Computed values

| compound | space group | system | theory | IP [eV] |
|---|---|---|---|---|
| ordered In$_{0.8}$Ga$_{0.2}$As$_{0.6}$Sb$_{0.4}$ | Cm, #8 | (010) surface plane, 8.7 Å thick film | PBEsol+D3(BJ) | 4.7 |
| Hg1 K2 Te2 | C2/m, #12 | (001) surface plane, 8.4 Å thick film | DFT-r2SCAN | 4.2 |
| hafnon (HfSiO$_4$) | - | (110) surface plane, 4.6 Å thick film | PBE0@PBE | 9.5 |
| Au1 Co1 F6 | P$\bar{1}$, #2 | atomically thin sheet, 2L | DFT-HSE06 | 10.3 |
| As1 Sr2 | I4/mmm, #139 | (100) surface plane, 4.8 Å thick film | HSEsol | 2.2 |
| Cl1 Li1 | - | (110)-oriented slab, thickness ≈ 12 Å, Ag substituted for the outermost Li | DFT (LDA) | 6.1 |
| ordered Ga$_{0.5}$Al$_{0.5}$P$_{0.5}$As$_{0.5}$ | P3m1, #156 | (11$\bar{2}$0) surface plane, 3.9 Å thick film | DFT-PBEsol | 5.7 |
| N3 Sc1 W1 | P2$_1$/m, #11 | (001) surface plane, 7.5 Å thick film | MS2 | 5.4 |
| Mg2 O8 P2 Sr1 | P$\bar{3}$, #147 | (10$\bar{1}$1) surface plane, 11.8 Å thick film | DFT-HSE06 | 7.6 |
| Tl2RuCl2Br4 | C2/m | (110) surface, 11.3 Å film | DFT-r2SCAN | 6.1 |
| Be1 Cd2 Se1 Te2 | Imm2, #44 | (010) surface plane, 4.3 Å thick film | HSEsol | 5.4 |
| Fr1 H5 Rb4 | Immm, #71 | (100) surface plane, 4.2 Å thick film | DFT-PBEsol | 3.2 |